DFT results

When TiSi (No. 65) (biaxially strained by -1.6% in the (010) plane) is calculated with PBEsol, the volume is 14.0 A^3/atom.